Computed values

Compound, Space group, Case, Functional, Remark, E_surf [J/m2]
D019 Ir3W, -, "(0001)-oriented surface, 8.8 Å film", r²SCAN, -, 2.78
rhombohedral AuTlP2, "R3m, rhombohedral", "(11-20)-oriented surface, 8.1 Å film", PET-MAD-S 1.6 (machine-learned potential), -, 0.41
zinc monoxide, -, "(10-10)-oriented surface, 8.4 Å film", DFT-LDA, doubtful: it includes the strain energy of another functional's geometry, 1.25
orthorhombic Ga3P2As, "Imm2, orthorhombic", "(0 1 0)-oriented surface, 11.7 Å film", DFT-LDA, -, 1.00